Computed values

B3LYP-D4/C-PCM gives the first transition state in the aqueous cleavage of the Al-As bond of Al(OH)2(H2O)-AsH2 (a cluster model of AlAs) by HF (3 further explicit waters, etchant at 1 mol/L, a path on which the metal first binds the new group; at this point: Al-F forms and 2 H transfers) a length of the Al–As bond to the leaving group of 2.465 Å, an imaginary frequency magnitude of 121 cm⁻¹, an Al···F distance for the bond being formed of 2.373 Å and a ∠(forming bond, bond to LG) of 84 deg.